Calculated properties

Calculations on a (10-10)-oriented Ni2ZnGe2 surface (P-3m1) (spin polarization neglected) with DFT (r2SCAN) yield a γ_surf of 1.1 J/m². With DFT (r2SCAN), we obtain for a (104)-oriented TbRh2Si2 surface (I4/mmm) a γ_surf of 1.8 J/m².